Simulation summary

[r2SCAN+D3(BJ)] GaTaO4 (I41md), W substituting for Ta, 1 in 8 (remark: doubtful: the result may have an error that comes from the set-up or the analysis): largest single-site spin moment (m_max) = 0.506 μB
[HSEsol] (100)-oriented tetragonal Cu1 H2 Ti2 surface (I4/mmm, #139), d_slab = 6.2 Å: density of electronic states g(E) within roughly 0.2 eV on either side of the Fermi level = 0.337 states/eV per atom
[HSE06] monoclinic Co1 Ge2 Sc1 Zr1 (C2/m, #12), neutral Zr self-interstitial, 30-atom host supercell: density of electronic states g(E) within roughly 0.4 eV on either side of the Fermi level = 0.357 states/eV per atom
[HSE06] hexagonal Mo1 N3 Ta2 (P-6m2, #187), As-for-N substitution (next to 6 Ta), sublattice concentration 1/12: energy of substitution = 5.23 eV
[HSE06+D3(BJ)] trigonal Pt5 Se8 Te2 (P3m1, #156), Cl-for-Se substitution (site 2 of 8), sublattice concentration 1/32: density of electronic states g(E) within roughly 0.4 eV on either side of the Fermi level = 0.271 states/eV per atom
[optB88-vdW] triclinic Hg4 Mg2 S1 Se5 (P1, #1) (remark: doubtful: the gap is so narrow that the bands may be crossed or inverted): calculated energy band gap = 0.03 eV
[PBEsol] (11-20)-oriented rhombohedral La2 Y3 surface (R-3m, #166), d_slab = 7.2 Å: WF = 2.95 eV
[PET-OMat-S (machine-learned potential)] tetragonal Co1 Cu1 Pt2 (I4/mmm, #139): Voigt–Reuss–Hill shear modulus = 76.74 GPa, isotropic Young's modulus in the Voigt–Reuss–Hill (VRH) scheme = 202.7 GPa, elastic tensor component C11 = 257.8 GPa, elastic tensor component C12 = 158.4 GPa, elastic tensor component C13 = 154.4 GPa, elastic tensor component C33 = 247.4 GPa
[PBEsol+DMFT] Ti4MnCo5 (P4/mmm), (110) surface, 4.2 Å film: maximum dynamically screened moment of a d shell in the paramagnetic state = 3.571 μB, maximum equal-time d-shell moment = 3.713 μB
[MACE-MPA-0 (machine-learned potential)] monoclinic Ag4 Co4 Cu1 Ru3 (Cm, #8): ω_max(Γ) of the simulation cell = 240.8 cm-1
[TASK] orthorhombic Mo1 S1 Te1 (Imm2, #44), sheet, thickness 1 layer: electron affinity (EA) = 3.77 eV
[r2SCAN] (11-20)-oriented rhombohedral Au3 Sr1 surface (R-3m, #166), d_slab = 7.0 Å: WF = 4.00 eV